Computed values

formula	case	functional	remark	result
amorphous In-Ga oxide (In:Ga = 1:1)	O atom (bonded to 3 In; 3.07 Å from the defect) at an O vacancy with one H 3.3 Å away (charge -1; as H on metal; the missing O was bonded to 1 In and 2 Ga; the metals nearest to the vacant site are In at 1.5 Å, Ga at 1.7 Å, Ga at 2.7 Å, Ga at 3.5 Å and In at 3.7 Å)	LAK on r²SCAN geometries	such values missed their lab check; a learned potential made the glass; metals trap two of the electrons, and in HSE06 such forms are almost never as stable as charge +1	quadrupole coupling C_Q of ¹⁷O 4.70 MHz
non-crystalline In–Ga–Zn oxide with [In]:[Ga]:[Zn] = 2:1:3	O atom (bonded to 4 Zn; 3.12 Å from the defect) at an O vacancy (charge 0; the missing O was bonded to 1 In, 1 Ga and 2 Zn; nearest metals Zn at 1.6 Å, Zn at 1.6 Å, In at 2.0 Å, Ga at 2.3 Å and Zn at 3.3 Å)	LAK on r²SCAN geometries	such values missed their lab check; a learned potential made the glass	quadrupole coupling C_Q of ¹⁷O -2.74 MHz
amorphous In-Zn-O with In:Zn = 2:1	O atom (bonded to 2 In and 1 Zn at 1.90 to 2.07 Å), defect-free, melt-quenched sample 5	DFT-r2SCAN	such values missed their lab check; a learned potential made the glass	quadrupole coupling C_Q of ¹⁷O 5.67 MHz; field-gradient asymmetry η 0.48
amorphous In-Ga-O with In:Ga = 1:2	O atom (bonded to 1 In and 2 Ga; 2.76 Å from the defect) at interstitial H (charge -1; as H on metal; nearest metals Ga at 1.5 Å, Ga at 1.9 Å, Ga at 2.8 Å, In at 3.0 Å and Ga at 3.1 Å)	LAK on r²SCAN geometries	such values missed their lab check; a learned potential made the glass; usually not the lowest form at this charge	quadrupole coupling C_Q of ¹⁷O 4.90 MHz
amorphous In-Ga-O with In:Ga = 3:1	O atom (bonded to 2 In and 2 Ga at 1.87 to 2.35 Å), defect-free, melt-quenched sample 6	DFT-r2SCAN	such values missed their lab check; a learned potential made the glass	quadrupole coupling C_Q of ¹⁷O 3.28 MHz; field-gradient asymmetry η 0.45
non-crystalline In–Ga–Zn oxide with [In]:[Ga]:[Zn] = 1:2:1	O atom (neighbours Ga at 1.79 Å (which has 4 O), In at 2.03 Å (4 O), Zn at 2.12 Å (4 O); 2.84 Å from the defect) at interstitial H (charge -1; as H on metal; nearest metals Ga at 1.7 Å, In at 2.1 Å, Zn at 3.5 Å, Ga at 3.6 Å and Ga at 3.8 Å)	DFT-r2SCAN	such values missed their lab check; a learned potential made the glass; usually not the lowest form at this charge; includes a lasting rearrangement of the glass	quadrupole coupling C_Q of ¹⁷O 4.60 MHz; field-gradient asymmetry η 0.83
amorphous Ga-Zn-O with Ga:Zn = 5:1	O atom (bonded to 2 Ga and 1 Zn; 3.28 Å from the defect) at interstitial H (charge +1; as a hydroxyl; nearest metals Ga at 2.4 Å, Zn at 2.5 Å, Zn at 2.5 Å, Ga at 2.6 Å and Ga at 2.8 Å)	DFT-r2SCAN	such values missed their lab check; a learned potential made the glass; the sign means little, as η is near 1	quadrupole coupling C_Q of ¹⁷O -3.70 MHz; field-gradient asymmetry η 0.98
non-crystalline In–Ga–Zn oxide with [In]:[Ga]:[Zn] = 2:3:1	O atom (bonded to 3 Ga at 1.86 to 1.93 Å), defect-free, melt-quenched sample 7	HSE06 on r²SCAN geometries	such values missed their lab check; a learned potential made the glass	quadrupole coupling C_Q of ¹⁷O 5.06 MHz
non-crystalline In–Ga–Zn oxide with [In]:[Ga]:[Zn] = 1:4:1	O atom (bonded to 1 In and 2 Ga; 3.68 Å from the defect) at interstitial H (charge -1; as H on metal; nearest metals Ga at 1.6 Å, Zn at 1.8 Å, Ga at 2.8 Å, Ga at 2.9 Å and Ga at 3.0 Å)	LAK on r²SCAN geometries	such values missed their lab check; a learned potential made the glass; usually not the lowest form at this charge	quadrupole coupling C_Q of ¹⁷O 5.40 MHz
amorphous In-Ga-O with In:Ga = 2:1	O atom (bonded to 2 In and 2 Ga; 2.40 Å from the defect) at an O vacancy holding one H (charge -1; as H on metal; the missing O was bonded to 1 In and 2 Ga; nearest metals Ga at 1.8 Å, Ga at 2.0 Å, In at 2.4 Å, Ga at 2.8 Å and In at 3.1 Å)	DFT-r2SCAN	such values missed their lab check; a learned potential made the glass; it may ionize in a larger cell; metals trap two of the electrons, and in HSE06 such forms are almost never as stable as charge +1	quadrupole coupling C_Q of ¹⁷O 1.63 MHz; field-gradient asymmetry η 0.62
amorphous In-Zn-O with In:Zn = 5:1	O atom (bonded to 4 In at 2.16 to 2.40 Å), defect-free, melt-quenched sample 5	HSE06 on r²SCAN geometries	such values missed their lab check; a learned potential made the glass	quadrupole coupling C_Q of ¹⁷O 2.95 MHz
amorphous Ga-Zn oxide (Ga:Zn = 1:2)	O atom (bonded to 1 Ga and 2 Zn at 1.82 to 1.93 Å), defect-free, quenched sample 7	HSE06 on r²SCAN geometries	such values missed their lab check; a learned potential made the glass	quadrupole coupling C_Q of ¹⁷O 5.22 MHz